Simulation summary

Calculations on a defect pair of a substitutional C impurity and a substitutional Zn impurity in diamond cubic Si [Fd$\bar{3}$m, #227] (charge 0, spin 1, about C3v symmetry, nucleus: Si with 4 Si at 2.35 to 2.37 Å, 2.35 Å from the atom with the most spin, mean of 6 alike) with r2SCAN on HSE06 geometries (remark: the isotropic part lacks core polarization) yield an isotropic ²⁹Si hyperfine coupling a of -5.89 MHz and an axial ²⁹Si hyperfine coupling b (A∥ = a + 2b) of -2.36 MHz.
With HSE06, we obtain for a defect pair of F at the C position and a Si-site vacancy in 4H-SiC [P6$_3$mc, #186] (4H polytype, charge 0, spin 1/2, on the hexagonal site of C and the quasi-cubic site of Si, about C1 symmetry, nucleus: Si with 4 C at 1.83 to 1.90 Å, 1.83 Å from the atom with the most spin, the 2nd highest in isotropic coupling's size of 3 such) (remark: the isotropic part lacks core polarization) an isotropic ²⁹Si hyperfine coupling a of 29.2 MHz and an axial ²⁹Si hyperfine coupling b (A∥ = a + 2b) of 0.53 MHz.